monoclinic Cu₂InGaSe₂Te₂(100) surface (C2, #5) (11.8 Å thick layer) was studied in DFT (r2SCAN), where its E_vac − E_CBM equals 3.79 eV.

Within HISS, tetragonal BaCuCrAs₂(100) surface (I4̄m2, #119) (4.1 Å thick layer) (remark: doubtful) is found to have an E_vac − E_CBM of 4.24 eV.

The (11-20) surface of Zr2N2Te (P63/mmc) (5.5 Å film) was studied in HISS, where its E_vac − E_CBM equals 4.68 eV.

Within rVV10, a freestanding sheet of monoclinic Pd₂SeS₃ (Pc, #7) (N = 3 layers) is found to have an E_vac − E_CBM of 5.01 eV.

Within sX-LDA, rhombohedral Mg₂Cd₃S₃Te₂(112̄0) surface (R3m, #160) (8.5 Å thick layer) is found to have an E_vac − E_CBM of 4.04 eV.

orthorhombic Ga₂BN₂P(100) surface (Imm2, #44) (8.0 Å thick layer) was studied in hybrid DFT (HSE06), where its E_vac − E_CBM equals 3.54 eV.

hexagonal La₂O₂S(112̄0) surface (P3̄m1, #164) (6.0 Å thick layer) was studied in DFT (r2SCAN), where its E_vac − E_CBM equals 1.47 eV.

Within WC, cubic Li₂PtH₆(111) surface (Fm3̄m, #225) (3.8 Å thick layer) is found to have an E_vac − E_CBM of 2.50 eV.

A thin (100)-oriented layer of Tl₂HSBr (film thickness ~12 Å, plane indexed on the ordered lattice, Cs replacing the outermost Tl atoms) was studied in HSEsol, where its E_vac − E_CBM equals 1.99 eV.

Within DFT (PBEsol), rhombohedral Pb₃SnO₆(112̄0) surface (R3̄, #148) (5.9 Å thick layer) is found to have an E_vac − E_CBM of 3.89 eV.

Within r2SCAN+D3(BJ), a sheet of Sb4S3Se3 (Pmc21) (1 layer) (remark: doubtful) is found to have an E_vac − E_CBM of 4.29 eV.

tetragonal RbAuC₂(110) surface (P4/mmm, #123) (12.6 Å thick layer) was studied in hybrid DFT (HSE06), where its E_vac − E_CBM equals 2.34 eV.

Within DFT (PBEsol), ilmenite NiTiO₃(112̄0) surface (10.0 Å thick layer) (remark: not the ground state) is found to have an E_vac − E_CBM of 5.65 eV.

The (010) surface of Cs2PbSbH (P21/m) (11.6 Å film) was studied in DFT (r2SCAN), where its E_vac − E_CBM equals 2.62 eV.

Within hybrid DFT (HSE06), rhombohedral MgCN₂(101̄0) surface (R3̄m, #166) (4.7 Å thick layer) is found to have an E_vac − E_CBM of 3.41 eV.

Within vdW-DF-cx, a thin (112̄0)-oriented layer of KCuTe (thickness: approx. 11 Å, indexing: ordered cell) is found to have an E_vac − E_CBM of 2.77 eV.

Within WC, a thin (110)-oriented layer of SrTcO₃ (thickness: approx. 10 Å, indexing: ordered cell) is found to have an E_vac − E_CBM of 2.90 eV.

Within DFT (PBEsol), monoclinic Na₃HoCl₆(001) surface (P2₁/c, #14) (20.1 Å thick layer) is found to have an E_vac − E_CBM of 5.67 eV.

The (100) surface of AgZnPO4 (I-4) (12.8 Å film) was studied in DFT (r2SCAN), where its E_vac − E_CBM equals 4.71 eV.

Within DFT (PBEsol), cubic FeSeS(001) surface (P2₁3, #198) (8.3 Å thick layer) is found to have an E_vac − E_CBM of 4.55 eV.

Within HISS+SOC, the (100) surface of RbKBi2O4 (C2) (13.1 Å film) is found to have an E_vac − E_CBM of 2.55 eV.

Within MS2, a sheet of LiScI4 (C2/m) (4 layers) is found to have an E_vac − E_CBM of 4.42 eV.

The (100) surface of Cd2Zn3Se5 (I-4m2) (8.2 Å film) was studied in DFT (PBEsol), where its E_vac − E_CBM equals 4.10 eV.

Within hybrid DFT (HSE06), hexagonal VGaO₃(101̄0) surface (P6₃/mmc, #194) (5.5 Å thick layer) (remark: doubtful) is found to have an E_vac − E_CBM of 3.51 eV.